Simulation summary

* C on Si's site near the interface of nitrided SiO2 on the polar faces of 4H-SiC, 3.9 Å into the 4H-SiC from interface 2, the C face, (000-1), of 4H-SiC against nitrided SiO2, at a site bonded to 4 C: hybrid DFT (HSE06) (remark: one site in one model; shallow levels aren't counted) stable charge across the gap of 4H-SiC 0.00 e